Compound, Symmetry, Functional, Result
KPa2O5F, P4/mmm, r2SCAN, volume 18.3 A^3/atom
FrTl2F7, Cmmm, r2SCAN, mean Fr Bader volume 38.6 Å3; mean Tl Bader volume 14.4 Å3; mean F Bader volume 15.3 Å3
Ca5In4Al, P4/mmm, r2SCAN, Vzz at the Al nucleus 0.31 ×10²¹ V/m²; η of the EFG at Al 0.00; Al NQCC (absolute value) 1.09 MHz; highest nuclear quadrupole resonance frequency of aluminum 0.327 MHz
CsSiHTeSe, Cm, r²SCAN+rVV10, dNN(Si–H) 1.49 Å; dNN(Si–Se) 2.17 Å; dNN(Si–Te) 2.59 Å; dNN(Cs–H) 2.99 Å
Rb2K3IO6, C2/m, r2SCAN, Rb 4p electron count per atom (filled states) 5.9; occupied Rb 4p band centre relative to the VBM -10.23 eV; K 3p electron count per atom (filled states) 6.0; occupied K 3p band centre relative to the VBM -12.32 eV; I 5p electron count per atom (filled states) 1.5; occupied I 5p band centre relative to the VBM -5.31 eV
Sr4Rh3C5, C2/m, r2SCAN, volume 19.0 A^3/atom
Sr3CaRh, Ima2, r2SCAN, ħω_p 2.37 eV; root-mean-square Fermi velocity 3.88 ×10⁵ m/s; interconnect figure of merit ρλ 35.2 ×10⁻¹⁶ Ω m²; lowest plasma frequency ωp 2.33 eV; highest plasma frequency ωp in any direction 2.44 eV; resistivity × MFP along the best axis 33.3 ×10⁻¹⁶ Ω m²
WC-type CrC, P-6m2, r2SCAN, resistivity–mean free path product along the worst axis 15.4 ×10⁻¹⁶ Ω m²
Cu3O2(SO4), P2_1, r²SCAN+U, volume 11.1 A^3/atom
VMoIr6, P-6m2, r2SCAN, imaginary part of the interband dielectric function at 0.5 eV 46; imaginary part of the interband dielectric function at 0.75 eV 48; imaginary part of the interband dielectric function at 1 eV 42; imaginary part of the interband dielectric function at 1.25 eV 40; imaginary part of the interband dielectric function at 1.5 eV 44; imaginary part of the interband dielectric function at 2 eV 43
KAsTeO6, P312, r2SCAN, energy spacing of the two uppermost valence bands 0.01 eV
V12Pt3Ga, Pmmm, r2SCAN, calculated band gap in the presence of spin-orbit coupling 0.00 eV